First-principles data

When GeSb4S7 (space group P-3m1) is calculated with r2SCAN50 (remark: doubtful), the calculated widest DOS gap near the Fermi level EF is 2.541 eV and the calculated E_LUMO − E_HOMO is 2.541 eV.
When YPSe (space group Cm) is calculated with DFT (r2SCAN), the cell parameter a is 5.413 angstrom, the lattice constant b is 17.51 angstrom and the cell length c is 3.746 angstrom.
When LaRu2Sb2 (space group Fmmm) is calculated with DFT (PBEsol) (remark: doubtful: it relaxed to a cell whose proportions differ from the given one's by over 8%), the density of states within about 0.4 eV of the Fermi energy is 0.544 states/eV per atom.
When the ordered Rb2Se0.5Te0.5(11-20) surface (space group R-3m) (8.7 Å slab) is calculated with DFT (r2SCAN), the surface energy is 0.22 J/m2.
We ran DFT (PBEsol) on V3Cr (space group C2/m) and found that its mean atomic volume is 12.4 Å3/atom.
We ran hybrid DFT (HSE06) on AuCu3-type UPb3 (remark: not the ground state) and found that its density of states within about 0.4 eV of the Fermi energy is 0.502 states/eV per atom, its spin polarization ratio near the Fermi energy is 4.10 % and its highest spin moment of any atom is 2.716 μ_B. As measured, it has an ordered moment of 1.7 μB (AuCu3 type, for U, neutron diffraction or Mössbauer).
When ordered Hf2.5Zr0.5O (space group C2) is calculated with DFT (PBEsol), the density of states within about 0.4 eV of the Fermi energy is 0.478 states/eV per atom and the excess enthalpy over a mechanical mixture of R-3c Zr3O and R-3c Hf3O is 0.556 meV/atom.
We ran hybrid DFT (HSE06) on ScNiAlN (space group P4/nmm) (remark: doubtful: it includes the strain energy of another functional's geometry) and found that its formation energy from the elements is -1.01 eV/atom.